| Formula | Space group | expt. | Functional | Result |
|---|---|---|---|---|
| monoclinic Ba3OSe2 | No. 15 | - | HSE | ε_∞ 4.35; index of refraction 2.08; linear birefringence 0.029; below-gap reflectance 0.124; electronic polarisability 24.5 Å³ per formula unit |
| half-Heusler HfRhAs | F-43m | - | r²SCAN | ε_∞ 15.9; ε_0 − ε_∞ 5.13; index of refraction 3.99; linear birefringence 0.000; below-gap reflectance 0.359; electronic polarisability 11.0 Å³ per formula unit |
| K2AgTaS4 | Fddd | - | HSE | ε_∞ 3.90; index of refraction 1.98; linear birefringence 0.251; below-gap reflectance 0.108; electronic polarisability 25.4 Å³ per formula unit |
| ilmenite-type ZnSnO3 | R-3 | - | r²SCAN | ε_∞ 4.26; ε_0 − ε_∞ 9.52; index of refraction 2.06; linear birefringence 0.071; below-gap reflectance 0.120; electronic polarisability 7.08 Å³ per formula unit |
| monoclinic BaRh(PO4)2 | No. 12 | - | HSE | ε_∞ 3.85; index of refraction 1.96; linear birefringence 0.244; below-gap reflectance 0.105; electronic polarisability 18.9 Å³ per formula unit |
| cubic ZrPtGe | No. 216 | - | HSE | ε_∞ 14.9; index of refraction 3.86; linear birefringence 0.000; below-gap reflectance 0.347; electronic polarisability 11.5 Å³ per formula unit |
| monoclinic ScAl3N4 | No. 8 | - | r²SCAN | ε_∞ 4.81; ε_0 − ε_∞ 4.83; index of refraction 2.19; linear birefringence 0.051; below-gap reflectance 0.140; electronic polarisability 12.1 Å³ per formula unit |
| rock-salt CsH | Fm-3m | refractive index 1.28 (at 589 nm) | r2SCAN and r2SCAN+rVV10 | ε_∞ 2.93; ε_0 − ε_∞ 5.14; index of refraction 1.71; linear birefringence 0.000; below-gap reflectance 0.069; electronic polarisability 5.82 Å³ per formula unit |
| rhombohedral YAgO2 | No. 166 | - | r²SCAN | ε_∞ 4.60; ε_0 − ε_∞ 5.34; index of refraction 2.14; linear birefringence 0.059; below-gap reflectance 0.133; electronic polarisability 8.59 Å³ per formula unit |
| monoclinic CrF4 | No. 15 | - | r2SCAN+U+rVV10 and HSE06 | ε_∞ 2.69; ε_0 − ε_∞ 2.69; index of refraction 1.64; linear birefringence 0.045; below-gap reflectance 0.059; electronic polarisability 5.03 Å³ per formula unit |
| spinel CdSc2Se4 | - | - | r2SCAN and r2SCAN+rVV10 | ε_∞ 7.61; ε_0 − ε_∞ 7.90; index of refraction 2.76; linear birefringence 0.000; below-gap reflectance 0.219; electronic polarisability 29.1 Å³ per formula unit |
| monoclinic InVSbO6 | No. 15 | - | r2SCAN+U and HSE06 | ε_∞ 4.59; ε_0 − ε_∞ 13.4; index of refraction 2.14; linear birefringence 0.258; below-gap reflectance 0.132; electronic polarisability 13.5 Å³ per formula unit |
| monoclinic NaVO(PO4) | No. 14 | - | HSE | ε_∞ 3.43; index of refraction 1.85; linear birefringence 0.190; below-gap reflectance 0.089; electronic polarisability 9.40 Å³ per formula unit |
| CuBSe2 | Pna21 | - | HSE | ε_∞ 7.64; index of refraction 2.76; linear birefringence 0.084; below-gap reflectance 0.220; electronic polarisability 11.1 Å³ per formula unit |
| O-form P2O5 | - | refractive index 1.545 (orthorhombic, at 589 nm, least principal value, metastable phase), size of the birefringence 0.044 (orthorhombic (metastable)) | HSE | ε_∞ 2.39; index of refraction 1.55; linear birefringence 0.043; below-gap reflectance 0.046; electronic polarisability 6.71 Å³ per formula unit |
| Mg2NiTa2O8 | C2/c | - | r2SCAN+U and HSE06 | ε_∞ 3.90; ε_0 − ε_∞ 9.51; index of refraction 1.97; linear birefringence 0.068; below-gap reflectance 0.107; electronic polarisability 16.7 Å³ per formula unit |